First-principles data

the (001) tetragonal AlCuCr surface in P4/nmm (film thickness 8.4 Å) was studied in SevenNet-l3i5 (machine-learned potential), where its surface formation energy equals 1.51 J/m2. the (110) tetragonal Al₄Ir₅W surface in P4/mmm (film thickness 8.2 Å) was studied in rev-vdW-DF2 (remark: doubtful: it includes the strain energy of another functional's geometry), where its surface formation energy equals 2.54 J/m2. Within PET-MAD-S 1.6 (machine-learned potential), the (110) tetragonal Al₂YLa surface in P4/mmm (film thickness 20.6 Å) is found to have a surface formation energy of 1.04 J/m2. Within r²SCAN+D3(BJ), the (100) surface of Hf5C4N in C2/m (9.4 Å film) (remark: doubtful: it includes the strain energy of another functional's geometry) is found to have a surface formation energy of 4.61 J/m2. Within PBEsol, the (10-10) hexagonal Al₃RhIr₂Zr₃ surface in P-62m (film thickness 12.2 Å) is found to have a surface formation energy of 2.27 J/m2. the (110) cubic Zn₂ZrY surface in Fm-3m (film thickness 7.2 Å) was studied in PET-MAD-S 1.6 (machine-learned potential), where its surface formation energy equals 1.38 J/m2. Within rMS-RPBEl, the (111) cubic HfCs₂Br₆ surface (film thickness 18.7 Å) (remark: doubtful: it includes the strain energy of another functional's geometry) is found to have a surface formation energy of 0.01 J/m2. Within r²SCAN+D3(BJ), the (010) monoclinic CdCu₂GeSSe₃ surface in Cm (film thickness 8.0 Å) is found to have a surface formation energy of 0.70 J/m2. Within HSE06, the (10-10) trigonal SnPt₃Sc₂ surface in P-3m1 (film thickness 4.0 Å) (remark: doubtful: it includes the strain energy of another functional's geometry) is found to have a surface formation energy of 1.34 J/m2. the (11-20) rhombohedral NiCoLa₂O₆ surface in R-3 (film thickness 8.1 Å) was studied in MACE-MPA-0 (machine-learned potential), where its surface formation energy equals 0.84 J/m2. the (001) tetragonal CuAu surface in I4₁/amd (film thickness 12.0 Å) was studied in vdW-DF3-opt2 (remark: doubtful: it includes the strain energy of another functional's geometry), where its surface formation energy equals 1.39 J/m2. Within Buckingham (force field), the (010) brookite TiO₂ surface in Pbca (film thickness 4.6 Å) is found to have a surface formation energy of 2.11 J/m2. Measurements on TiO2 (brookite, Pbca) find a mean surface energy of 1 J/m² (calorimetry). Within LDA, the (110) cubic CrW₃ surface in Fm-3m (film thickness 8.7 Å) is found to have a surface formation energy of 3.60 J/m2. Within sX-LDA, the (001) tetragonal CdRb₂F₄ surface in I4/mmm (film thickness 13.8 Å) (remark: doubtful: it includes the strain energy of another functional's geometry) is found to have a surface formation energy of 0.26 J/m2. the (001) orthorhombic LaLiGe₂ surface in Pnma (film thickness 10.8 Å) was studied in r2SCAN, where its surface formation energy equals 1.04 J/m2. Within LDA, the (100) surface of NiCu2Al in I-4m2 (7.2 Å film) is found to have a surface formation energy of 2.41 J/m2. the (001) orthorhombic AlFe surface in Imma (film thickness 12.2 Å) was studied in HSE06 (remark: doubtful: it includes the strain energy of another functional's geometry), where its surface formation energy equals 1.26 J/m2. Within LDA (VWN), the (100) surface of Co3Ni8 in C2/m (3.8 Å film) (remark: doubtful: it includes the strain energy of another functional's geometry) is found to have a surface formation energy of 3.03 J/m2. the (010) orthorhombic Ni₅Ge surface in Cmmm (film thickness 5.2 Å) was studied in PET-OMat-S (machine-learned potential), where its surface formation energy equals 2.40 J/m2. Within r2SCAN, the (001) tetragonal Ag₅Pd₄ surface in I4/mmm (film thickness 4.0 Å) is found to have a surface formation energy of 1.36 J/m2. Within PBEsol, the (001) cubic AlAu₄ surface in P2₁3 (film thickness 6.9 Å) is found to have a surface formation energy of 1.18 J/m2. the (001) orthorhombic PtScGe surface in Pnma (film thickness 7.4 Å) was studied in HSE03 (remark: doubtful: it includes the strain energy of another functional's geometry), where its surface formation energy equals 1.76 J/m2. Within HSE06, the (100) orthorhombic Ni₅Mo surface in Cmmm (film thickness 7.1 Å) (remark: doubtful: it includes the strain energy of another functional's geometry) is found to have a surface formation energy of 2.53 J/m2. Within HSE06, the (110) orthorhombic InRbPo surface in Cmcm (film thickness 8.9 Å) (remark: doubtful: it includes the strain energy of another functional's geometry) is found to have a surface formation energy of 0.33 J/m2. Within PET-OMat-S (machine-learned potential), the (100) tetragonal Zn₅Au₂Co surface in I4/mmm (film thickness 5.9 Å) is found to have a surface formation energy of 0.97 J/m2. the (100) tetragonal PtCo₃ surface in I4/mmm (film thickness 5.4 Å) was studied in PBEsol, where its surface formation energy equals 2.81 J/m2. The (100) surface of Sn3Ge5C2 in Imm2 (7.7 Å film) was studied in PET-OMAD-S (machine-learned potential), where its surface formation energy equals 0.74 J/m2. Within TM, the (100) tetragonal Ni₂PdTi₂ surface in P4/mbm (film thickness 13.5 Å) (remark: doubtful: it includes the strain energy of another functional's geometry) is found to have a surface formation energy of 2.67 J/m2. Within HSE06, the (001) monoclinic HfCu₂SSe₂ surface in C2/m (film thickness 19.9 Å) is found to have a surface formation energy of 0.31 J/m2. the (100) tetragonal Co₈Rh surface in I4/mmm (film thickness 3.7 Å) was studied in r2SCAN, where its surface formation energy equals 2.57 J/m2. Within HSE06, the (110) tetragonal CuMoTiHf surface in P4mm (film thickness 4.6 Å) (remark: doubtful: it includes the strain energy of another functional's geometry) is found to have a surface formation energy of 2.01 J/m2. Within PBEsol+D3, the (001) surface of Ca5Se4Te in I4/m (11.9 Å film) (remark: doubtful: it includes the strain energy of another functional's geometry) is found to have a surface formation energy of 0.62 J/m2.